S₄Sc₂Sn (space group Pnma) by r2SCAN meta-GGA → volume 21.6 Å³/atom
O₆RuW (space group P2) by r²SCAN+rVV10 → volume 12.0 Å³/atom
BiLa₃S₃ (space group Cc), non-spin-polarized by r²SCAN+rVV10 → density 6.46 g/cm³, cohesive energy 5.60 eV/atom
GeS₃Se (space group Pc) by r²SCAN+rVV10 → net moment 0.00 μB/atom
AuInHfO5 (space group P212121) by r2SCAN meta-GGA → density 8.67 g/cm³, energy above competing phases 47 meV/atom, cohesive energy 5.31 eV/atom
CsFe₃O₆Sr (space group P2₁) by r²SCAN+U → bulk modulus 46 GPa
Li3O (space group P21/m) by r2SCAN meta-GGA → density 1.32 g/cm³, energy above competing phases 12 meV/atom, cohesive energy 3.37 eV/atom, states at Fermi level 0.13 per eV per atom
ramsdellite MnO2 (space group Pnma), (001) surface by r²SCAN+U → surface energy 0.93 J/m2